Simulation summary

reduced-density amorphous InGaZnO4 (ρ = 4.75 g cm⁻³), Ga atom (neighbours O at 1.79, 1.85, 1.86 and 1.94 Å; nearest metal Zn at 2.76 Å; 1.73 Å from the defect) at an O vacancy (charge +2; the missing O was bonded to 2 In and 1 Ga; nearest metals Ga at 1.7 Å, In at 2.5 Å, In at 2.7 Å, Zn at 3.1 Å and In at 3.4 Å) by r2SCAN (remark: not checked against measurements; a learned potential made the glass; without the cell's charged background, about 0.2 eV higher per unit of positive charge; with the core hole its sign may differ) -> Ga 1s XPS binding energy shift (initial-state approximation) referenced to the mean of all Ga sites in the defect-free film 0.56 eV, initial-state Ga 1s core-level binding energy shift relative to the same atom in the defect-free structure 0.56 eV
amorphous In-Ga-Zn-O (In:Ga:Zn = 1:3:2), Ga atom (bonded to 4 O; 3.57 Å from the defect) at interstitial H (charge -1; as H on metal; nearest metals Zn at 1.7 Å, Zn at 1.7 Å, Ga at 2.8 Å, Ga at 3.0 Å and Ga at 3.4 Å) by r2SCAN (remark: not checked against measurements; a learned potential made the glass; usually not the lowest form at this charge; without the cell's charged background, about 0.2 eV higher per unit of positive charge; with the core hole its sign may differ) -> Ga 1s XPS binding energy shift (initial-state approximation) referenced to the mean of all Ga sites in the defect-free film 0.15 eV, initial-state Ga 1s core-level binding energy shift relative to the same atom in the defect-free structure 0.07 eV
amorphous-phase Ga2O3, Ga atom (neighbours O at 1.86, 1.88, 2.04 and 2.16 Å; H at 1.64 Å; nearest metal Ga at 3.08 Å; 1.64 Å from the defect) at an O vacancy holding two H (charge +2; as one H on metal and a hydroxyl; the missing O was bonded to 3 Ga; nearest metals Ga at 1.8 Å, Ga at 1.8 Å, Ga at 2.6 Å, Ga at 3.1 Å and Ga at 3.5 Å) by r2SCAN (remark: not checked against measurements; a learned potential made the glass; without the cell's charged background, about 0.2 eV higher per unit of positive charge; with the core hole its sign may differ) -> Ga 1s XPS binding energy shift (initial-state approximation) referenced to the mean of all Ga sites in the defect-free film 0.83 eV, initial-state Ga 1s core-level binding energy shift relative to the same atom in the defect-free structure 0.41 eV